First-principles data

Formula & Symmetry & Method & Volume per atom [Å³/atom] \\
\hline
CaB$_2$Se$_4$ & Cccm, orthorhombic & LAK & 22 \\